Simulation summary

OH adsorbed on Rh(100) was studied in rev-vdW-DF2, where its closest O(ads)–Rh(surf) contact equals 2.08 Å and its oxygen–hydrogen bond length in the adsorbate equals 0.98 Å.